Q: What does DFT-PBEsol give for CrPt₂Cd intermetallic in P4/mmm (+1.2% strain applied along the [110] axis)?
A: The computed energy gap is 0.00 eV.

Task: estimate the TM result for Heusler MnCo₂Sn.
Answer: computed energy gap 0.00 eV

Task: estimate the OFR2 result for the magnesium iridium oxide Mg₃IrO₆ in R3̄ (-1% (0001) biaxial strain).
Answer: computed energy gap 0.00 eV

Task: estimate the SCAN result for FeB-type TiSi in Pnma (sheared by +3.6% between the [001] and [100] axes).
Answer: computed energy gap 0.00 eV
Experiment gives unstrained TiSi (Pnma) a band gap of 0 eV (metallic, no gap).

Q: What does DFT-HSE06 give for Ag₂HgSnSe₃Te in Cm?
A: The computed energy gap is 0.38 eV.

Task: estimate the rSCAN result for PtAl₃ intermetallic in P6₃/mmc.
Answer: computed energy gap 0.00 eV

Q: What does HISS give for CuAl2 in I4/mmm?
A: The computed energy gap is 0.00 eV.
Experiment gives CuAl2 (CuAl2 type, I4/mcm) a band gap of 0 eV (a metal, no gap).

Q: What does HSEsol give for Ca₃Al₂In₄ intermetallic in C2/m?
A: The computed energy gap is 0.00 eV.